DFT results

Ac₂SbTe (P4/mmm)
functional: DFT (r2SCAN)
ρ: 7.59 g/cm^3
signed distance to the hull of all other phases (positive above): 9 meV per atom
cohesive energy E_c: 4.65 eV per atom
DOS at E_F: 0.38 per eV per atom

Yb₃Si₅ (P-62m)
functional: r²SCAN+rVV10
ρ: 7.11 g/cm^3
signed distance to the hull of all other phases (positive above): 8 meV per atom
cohesive energy E_c: 4.48 eV per atom
DOS at E_F: 0.84 per eV per atom

Rb₂LiAlCl₆ (Fm-3m)
functional: r²SCAN+rVV10
ρ: 2.97 g/cm^3
signed distance to the hull of all other phases (positive above): 1 meV per atom
cohesive energy E_c: 3.62 eV per atom

RbBa₄Au₅ (Cmcm)
functional: DFT (PBE)
ρ: 7.67 g/cm^3
signed distance to the hull of all other phases (positive above): 15 meV per atom
cohesive energy E_c: 3.01 eV per atom
DOS at E_F: 0.62 per eV per atom